DFT results

We ran DD-PBE0 on HSE06 geometries on Cd on Ga's site next to Mn on Ga's site in wurtzite GaN (P63mc) (charge -1, spin 2, about Cs symmetry, nucleus: Ga with 4 N at 1.95 Å, 3.18 Å from the atom with the most spin, mean of 2 alike) (remark: the isotropic part lacks core polarization) and found that its ⁶⁹Ga isotropic hyperfine coupling is 10.6 MHz and its Ga-69 dipolar hyperfine constant A_dip (A∥ = A_iso + 2A_dip) is 0.70 MHz.
When a W interstitial defect (Wᵢ) in GaAs (gallium arsenide) (charge +3, spin 3/2, about Td symmetry, nucleus: Ga with 4 As at 2.37 to 2.53 Å and 1 W at 2.69 Å, 2.69 Å from the atom with the most spin, mean of 4 alike) is calculated with PBEsol on HSE06 geometries (remark: the isotropic part lacks core polarization), the ⁶⁹Ga isotropic hyperfine coupling is -20.7 MHz and the Ga-69 dipolar hyperfine constant A_dip (A∥ = A_iso + 2A_dip) is -0.25 MHz.
When a vacancy–S defect pair (VGa–SO) in monoclinic gallium(III) oxide (charge 0, spin 1/2, on the Ga site with 4 O at a mean 1.84 Å and the O site with 3 Ga at a mean 1.87 Å, about C1 symmetry, nucleus: Ga with 6 O at 1.95 to 2.13 Å, 3.43 Å from the atom with the most spin) is calculated with r2SCAN on HSE06 geometries (remark: a lower, rearranged state exists; the isotropic part lacks core polarization; in a test radical the isotropic part was over 25% off the all-electron value), the ⁶⁹Ga isotropic hyperfine coupling is -31.3 MHz and the Ga-69 dipolar hyperfine constant A_dip (A∥ = A_iso + 2A_dip) is 0.31 MHz.
We ran r2SCAN on HSE06 geometries on P on Ga's site in zinc-blende GaP (F-43m) (charge -1, spin 1/2, about C3v symmetry, nucleus: Ga with 4 P at 2.32 to 2.38 Å, 4.66 Å from the atom with the most spin, mean of 3 alike) (remark: the isotropic part lacks core polarization; in a test radical the isotropic part was over 25% off the all-electron value) and found that its ⁶⁹Ga isotropic hyperfine coupling is -5.06 MHz and its Ga-69 dipolar hyperfine constant A_dip (A∥ = A_iso + 2A_dip) is 0.38 MHz.